1. β-CSi, Au substituting for Si (Au_Si), 3C host, spin-1/2 center in the +2 charge state, symmetry close to C_3v: PBEsol on HSE06 geometries net spin magnetization summed over all Au sites 0.17 electrons, net spin magnetization summed over all C sites 0.72 electrons, net spin magnetization summed over all Si sites 0.11 electrons
2. rutile GeO2 (space group P42/mnm), Au on Ge's site, charge -1, spin 1, about D2h symmetry: DD-PBE0 on HSE06 geometries net spin magnetization summed over all Au sites 1.05 electrons, net spin magnetization summed over all Ge sites 0.02 electrons, net spin magnetization summed over all O sites 0.93 electrons
3. Si, Cr–Au complex (Cr_i–Au_Si), charge state +1, S = 1, approximately C_3v symmetry: r²SCAN on HSE06 geometries (remark: may be spin-contaminated) net spin magnetization summed over all Au sites -0.27 electrons, net spin magnetization summed over all Cr sites 3.37 electrons, net spin magnetization summed over all Si sites -1.10 electrons